formula & space group & functional & result \\
\hline
monoclinic Bi$_{4}$STe$_{4}$Se & Cm & r2SCAN+D3(BJ) & hole mass (harmonic mean over directions) 0.209 m_e; energy of mixing from Bi4STe5 and Bi4SSe5 in the Cm structure -7.276 meV/atom \\
cubic Fr$_{2}$Se & Fm-3m & GGA-PBEsol & hole mass (harmonic mean over directions) 1.513 m_e; shear modulus (Hill average) 5.38 GPa; Young's modulus (Hill average) 14.28 GPa; elastic constant C11 23.73 GPa; elastic constant C12 8.62 GPa \\